Computed values

1. bare W(110), reaction [C4H3N]H* + Hf(NMe2)4 → [C4H3N]Hf(NMe2)3* + HNMe2 (Hf(NMe2)4 = tetrakis(dimethylamido)hafnium) at a full inhibitor layer of pyrrole (bound by pyrrole → C4H4N* + ½ H2; 4.7 per nm²), 1.48 nm² cell, gas at 10 Pa: transition-state theory on optB88-vdW//r2SCAN+rVV10 (remark: not checked against measurements; an unconfirmed saddle; with estimated vibrations) log10 of the net rate per site in s⁻¹, ignoring competing reactions (150 °C) -9.1, log10 of the net rate per site in s⁻¹, ignoring competing reactions (250 °C) -8.6, log10 of the net rate per site in s⁻¹, ignoring competing reactions (350 °C) -8.3
2. bare Mo(110), reaction MoCp2H2 → C10H11Mo* + H* (by C-H scission; MoCp2H2 = bis(cyclopentadienyl)dihydridomolybdenum) at a full inhibitor layer of acetylacetone (enol) (bound by Hacac → C5H7O2* + ½ H2; 3.3 per nm²), less one molecule per cell,, 1.54 nm² cell, gas at 10 Pa: transition-state theory on rev-vdW-DF2//r2SCAN+rVV10 (remark: not checked against measurements; assumes that the H is carried off; the top may be a constrained point on the way into the layer; with estimated vibrations) log10 of the net rate per site in s⁻¹, ignoring competing reactions (150 °C) -14.9, log10 of the net rate per site in s⁻¹, ignoring competing reactions (250 °C) -12.3, log10 of the net rate per site in s⁻¹, ignoring competing reactions (350 °C) -10.5
3. non-crystalline Al2O3 with 7.2 surface OH groups per square nanometer, reaction PCl3 → PCl2(HO)* + Cl* (in which its P-Cl bond parts, with what it took from the surface in brackets), 1.11 nm² cell, gas at 10 Pa: transition-state theory on r2SCAN+rVV10 (remark: this method missed its lab check on sticking probabilities; a product has no bond to the surface, and might desorb; includes a surface proton's move; no saddle was found; one patch of a glass that a learned potential made; the product can fall back, so it assumes a further step that takes 1 s; the slab has a lower form) log10 of the net rate per site in s⁻¹, ignoring competing reactions (150 °C) 2.1, log10 of the net rate per site in s⁻¹, ignoring competing reactions (250 °C) -0.7, log10 of the net rate per site in s⁻¹, ignoring competing reactions (350 °C) -2.6, log10 of the net rate per site in s⁻¹, ignoring competing reactions (450 °C) -4.0
4. bare Ru(0001), reaction Ti(NMe2)4 → Ti(NMe2)3* + NMe2* (Ti(NMe2)4 = tetrakis(dimethylamido)titanium) at a full inhibitor layer of butanethiol (bound by BuSH → C4H9S* + ½ H2; 5.7 per nm²), 1.57 nm² cell, gas at 10 Pa: transition-state theory on r2SCAN+rVV10 (remark: not checked against measurements; a surface atom is drawn up, over an unknown barrier; from a constrained structure, not a true saddle; the final products' energy is unknown; the top may be a constrained point on the way into the layer; with estimated vibrations) log10 of the net rate per site in s⁻¹, ignoring competing reactions (150 °C) -89.6, log10 of the net rate per site in s⁻¹, ignoring competing reactions (250 °C) -73.8, log10 of the net rate per site in s⁻¹, ignoring competing reactions (350 °C) -63.0
5. Cl-covered α-cristobalite SiO2(101) (Cl coverage 4.9 nm⁻²), reaction Cl* + aniline → NHPh* + HCl, 1.63 nm² cell, gas at 10 Pa: transition-state theory on optB88-vdW//r2SCAN+rVV10 (remark: r2SCAN+rVV10 missed its lab check on sticking probabilities) log10 of the net rate per site in s⁻¹, ignoring competing reactions (150 °C) -8.8, log10 of the net rate per site in s⁻¹, ignoring competing reactions (250 °C) -7.3, log10 of the net rate per site in s⁻¹, ignoring competing reactions (350 °C) -6.4, log10 of the net rate per site in s⁻¹, ignoring competing reactions (450 °C) -5.6
6. F/NH-terminated amorphous Si3N4 (4.3 F nm⁻², 4.3 NH nm⁻²), reaction MoF6 → MoF5* + F* (opening one of the surface's Si-N bonds), 1.16 nm² cell, gas at 10 Pa: transition-state theory on rev-vdW-DF2//r2SCAN+rVV10 (remark: this method missed its lab check on sticking probabilities; a higher saddle may lie on the way; its edge-sharing tetrahedra may be unusually reactive; no saddle was found; one patch of a glass that a learned potential made; the product can fall back, so it assumes a further step that takes 1 s; the slab has a lower form) log10 of the net rate per site in s⁻¹, ignoring competing reactions (150 °C) -2.4, log10 of the net rate per site in s⁻¹, ignoring competing reactions (250 °C) -4.3, log10 of the net rate per site in s⁻¹, ignoring competing reactions (350 °C) -5.6, log10 of the net rate per site in s⁻¹, ignoring competing reactions (450 °C) -6.5
7. bare C54-TiSi2(001), reaction MoCl5 → MoCl5* (between the inhibitors) at a full inhibitor layer of butylphosphonic acid (bound by BuPO3H2 → PC4H10O3* + H*; 3.8 per nm²), 1.57 nm² cell, gas at 10 Pa: transition-state theory on r2SCAN+rVV10 (remark: not checked against measurements; each molecule is taken to wait as the bound ion; from a constrained structure, not a true saddle; the adsorbed precursor is ionized, so this holds only at about one per cell; the product can fall back, so it assumes a further step that takes 1 s; the slab has a lower form; the top may be a constrained point on the way into the layer; with estimated vibrations) log10 of the net rate per site in s⁻¹, ignoring competing reactions (250 °C) -4.8, log10 of the net rate per site in s⁻¹, ignoring competing reactions (400 °C) -4.3, log10 of the net rate per site in s⁻¹, ignoring competing reactions (550 °C) -4.6
8. clean (111) facet of Cu, reaction Hf(NMe2)4 → C8H23HfN4* + H* (by C-H scission; Hf(NMe2)4 = tetrakis(dimethylamido)hafnium) at a full inhibitor layer of 1,3-dimethylimidazol-2-ylidene (bound by IMe → C5H7N2* + ½ H2; 3.4 per nm²), less one molecule per cell,, 1.48 nm² cell, gas at 10 Pa: transition-state theory on optB88-vdW//r2SCAN+rVV10 (remark: not checked against measurements; a product has no bond to the surface, and might desorb; assumes that the H is carried off; from a constrained structure, not a true saddle; its electronic state is in doubt; the inhibitors move aside, over an unknown barrier; with estimated vibrations) log10 of the net rate per site in s⁻¹, ignoring competing reactions (150 °C) -12.1, log10 of the net rate per site in s⁻¹, ignoring competing reactions (250 °C) -10.8, log10 of the net rate per site in s⁻¹, ignoring competing reactions (350 °C) -9.9
9. amorphous Ta2O5 with 4.7 OH per nm², reaction O-H* + Ru(chd)(CO)3 → O-Ru(CO)3(chd·H)* (Ru(chd)(CO)3 = tricarbonyl(1,3-cyclohexadiene)ruthenium), 1.27 nm² cell, gas at 10 Pa: transition-state theory on r2SCAN+rVV10 (remark: this method missed its lab check on sticking probabilities; one patch of a glass that a learned potential made; other bonds change too; the product can fall back, so it assumes a further step that takes 1 s; the slab has a lower form; with estimated vibrations) log10 of the net rate per site in s⁻¹, ignoring competing reactions (150 °C) -7.6, log10 of the net rate per site in s⁻¹, ignoring competing reactions (250 °C) -9.1, log10 of the net rate per site in s⁻¹, ignoring competing reactions (350 °C) -10.2, log10 of the net rate per site in s⁻¹, ignoring competing reactions (450 °C) -11.0
10. non-crystalline HfO2 with 6.7 surface OH groups per square nanometer, reaction BCl3 → BCl2* + Cl*, 1.19 nm² cell, gas at 10 Pa: transition-state theory on rev-vdW-DF2//r2SCAN+rVV10 (remark: this method missed its lab check on sticking probabilities; includes a surface proton's move; one patch of a glass that a learned potential made; other bonds change too; the product can fall back, so it assumes a further step that takes 1 s) log10 of the net rate per site in s⁻¹, ignoring competing reactions (150 °C) -0.9, log10 of the net rate per site in s⁻¹, ignoring competing reactions (250 °C) -0.6, log10 of the net rate per site in s⁻¹, ignoring competing reactions (350 °C) -0.4, log10 of the net rate per site in s⁻¹, ignoring competing reactions (450 °C) -0.5
11. hydroxylated monoclinic ZrO2(-111), with 4.5 bridging OH per nm², reaction [C2H5O]* + MoO2Cl2 → Cl* + [C2H5O]MoO2Cl at a full inhibitor layer of ethanol (bound by EtOH + OH* → C2H5O* + H2O; 4.5 per nm²), 1.33 nm² cell, gas at 10 Pa: transition-state theory on HSE06-D3(BJ)//r2SCAN+rVV10 (remark: not checked against measurements; no saddle was found; other bonds change too; the products lie above the transition state; with estimated vibrations) log10 of the net rate per site in s⁻¹, ignoring competing reactions (250 °C) 1.0, log10 of the net rate per site in s⁻¹, ignoring competing reactions (400 °C) 4.1, log10 of the net rate per site in s⁻¹, ignoring competing reactions (550 °C) 4.1
12. amorphous Si2N2O surface model with NH2, OH and NH groups at respective areal densities of 1.7, 3.4 and 3.4 nm⁻², reaction N-H* + SiHCl3 → N-SiHCl2* + HCl, 1.18 nm² cell, gas at 10 Pa: transition-state theory on ωB97M-V//r2SCAN+rVV10 (remark: r2SCAN+rVV10 missed its lab check on sticking probabilities; includes a surface proton's move; its edge-sharing tetrahedra may be unusually reactive; one patch of a glass that a learned potential made; the product isn't quite the equation's; the slab has a lower form; with estimated vibrations) log10 of the net rate per site in s⁻¹, ignoring competing reactions (150 °C) -0.9, log10 of the net rate per site in s⁻¹, ignoring competing reactions (250 °C) -0.8, log10 of the net rate per site in s⁻¹, ignoring competing reactions (350 °C) -0.8, log10 of the net rate per site in s⁻¹, ignoring competing reactions (450 °C) -0.7